Computed values

Formula	Symmetry	Theory	DOS at the Fermi level [per eV per atom]
Sr8Sn2Ge	C2/m	r²SCAN	0.35
intermetallic EuPdCd	Pnma	r²SCAN	0.59
intermetallic Ba2Ag2Zn15	R-3m	r²SCAN	0.39
intermetallic ZrIrPdCu	Pmmm	r²SCAN	0.19
intermetallic Sc12MgAl3	P4/mmm	r²SCAN	0.85
intermetallic ScTiNiIr	F-43m	r²SCAN	0.60
intermetallic LaAg2Zn2	I4/mmm	r²SCAN	0.73
intermetallic NbVRh6	P4/mmm	r²SCAN	0.51
chromium carbide Cr3C2	Pnma	r²SCAN	0.47
intermetallic MoRh2Ir	Amm2	r²SCAN	0.73
Ti4RuRh3	P4/mmm	r²SCAN	0.94
rubidium silver fluoride RbAg5F8	C2/m	r²SCAN	0.37